PBEsol on HSE06 geometries run on magnesium monoxide (space group Fm-3m, cubic), (V_{Mg} + N_{O}) complex, charge -1, spin 1, about C2v symmetry, nucleus: Mg with 5 O at 2.01 to 2.09 Å and 1 N at 2.24 Å, 2.24 Å from the atom with the most spin (remark: the isotropic part lacks core polarization) finished: isotropic ²⁵Mg hyperfine coupling a = -0.87 MHz, axial ²⁵Mg hyperfine coupling b (A∥ = a + 2b) = -0.83 MHz